Calculated properties

Nb5Ge (Cmmm) was studied in r2SCAN (remark: metallic, and in good metals electrons carry most of the heat), where its electronic thermal conductivity LσT at room temperature (Wiedemann–Franz) equals 16 W m⁻¹ K⁻¹, its K/μ equals 3.58, its compressional wave velocity equals 5.35 km s⁻¹, its transverse sound velocity equals 2.41 km s⁻¹, its Debye sound velocity vD equals 2.72 km s⁻¹, its TD equals 312 K and its κ_min equals 0.84 W m⁻¹ K⁻¹.
MgVRu2 (P4/mmm) was studied in r2SCAN (remark: metallic, and in good metals electrons carry most of the heat), where its electronic thermal conductivity LσT at room temperature (Wiedemann–Franz) equals 44 W m⁻¹ K⁻¹, its K/μ equals 2.04, its compressional wave velocity equals 6.03 km s⁻¹, its transverse sound velocity equals 3.29 km s⁻¹, its Debye sound velocity vD equals 3.67 km s⁻¹, its TD equals 452 K and its κ_min equals 1.2 W m⁻¹ K⁻¹.